Computed values

Task: estimate the SevenNet-l3i5 (machine-learned potential) result for HfSnTe4 [C2/m] (remark: doubtful: it includes the strain energy of another functional's geometry).
Answer: formation energy -0.5 eV per atom

Q: What does HSE06+D3 give for BI3 [P6_3/m]?
A: The calculated band gap is 3.7 eV.